Computed values

orthorhombic MgAl2SiO6 in Cmcm; r²SCAN; calculated density 3.60 g/cc; cohesive energy Ec 6.24 eV per atom
orthorhombic CuAl2PN4 in Pmn21; r²SCAN; calculated density 4.23 g/cc; E_hull (compound itself excluded from the hull) -43 meV atom⁻¹; cohesive energy Ec 5.20 eV per atom
orthorhombic BaHfSeS2 in P212121; r2SCAN+rVV10; calculated density 5.99 g/cc; E_hull (compound itself excluded from the hull) 21 meV atom⁻¹; cohesive energy Ec 5.63 eV per atom
SrLaCoSbO6 in Pc; r2SCAN+U; calculated density 6.50 g/cc
MnFeSe2I in P-1; r2SCAN+rVV10; calculated density 5.33 g/cc; E_hull (compound itself excluded from the hull) 78 meV atom⁻¹; cohesive energy Ec 3.60 eV per atom; density of states at the Fermi level 0.28 per eV per atom
triclinic Y2Sc2ZrP3 in P1; r2SCAN+rVV10; calculated density 4.15 g/cc; E_hull (compound itself excluded from the hull) 113 meV atom⁻¹; cohesive energy Ec 5.51 eV per atom; density of states at the Fermi level 0.34 per eV per atom
monoclinic BeAl2Sn2N4 in P21; r2SCAN+rVV10; calculated density 5.14 g/cc; E_hull (compound itself excluded from the hull) 71 meV atom⁻¹; cohesive energy Ec 5.08 eV per atom; density of states at the Fermi level 0.05 per eV per atom
orthorhombic SbAs in Pbam; r2SCAN+rVV10; calculated density 5.94 g/cc; E_hull (compound itself excluded from the hull) 28 meV atom⁻¹; cohesive energy Ec 2.90 eV per atom; density of states at the Fermi level 0.04 per eV per atom; vs measured: SbAs (allemontite, R-3m): density = 6 g/cm³
monoclinic NaZnAl2N3 in C2/m; r²SCAN; calculated density 3.46 g/cc; E_hull (compound itself excluded from the hull) 101 meV atom⁻¹; cohesive energy Ec 4.33 eV per atom
Cu2MgSiTe4 in I-42m; r2SCAN+rVV10; calculated density 5.23 g/cc; E_hull (compound itself excluded from the hull) 25 meV atom⁻¹; cohesive energy Ec 3.43 eV per atom
monoclinic Cs3LaBi2Se6 in C2/m; r2SCAN+rVV10; calculated density 5.77 g/cc; E_hull (compound itself excluded from the hull) 0 meV atom⁻¹; cohesive energy Ec 3.64 eV per atom
monoclinic NbSe3 in P21/m, spin polarisation off; r2SCAN+rVV10; calculated density 6.28 g/cc; cohesive energy Ec 4.50 eV per atom; density of states at the Fermi level 0.215 per eV per atom; vs measured: NbSe3 (monoclinic, Pm): density = 6.406 g/cm³
cubic Ru2TaIn in Fm-3m; r²SCAN; calculated density 13.04 g/cc; E_hull (compound itself excluded from the hull) -83 meV atom⁻¹; cohesive energy Ec 6.17 eV per atom
tetragonal La5PbSi2O in P4/ncc; r²SCAN; calculated density 6.25 g/cc; E_hull (compound itself excluded from the hull) -30 meV atom⁻¹; cohesive energy Ec 5.19 eV per atom; density of states at the Fermi level 0.52 per eV per atom
orthorhombic YAuRu2O6 in Cmcm; r²SCAN; calculated density 7.66 g/cc; E_hull (compound itself excluded from the hull) 139 meV atom⁻¹; cohesive energy Ec 5.32 eV per atom; density of states at the Fermi level 0.05 per eV per atom
Gd2NbO5 in P2/c; r²SCAN; calculated density 6.96 g/cc; E_hull (compound itself excluded from the hull) 185 meV atom⁻¹; cohesive energy Ec 6.85 eV per atom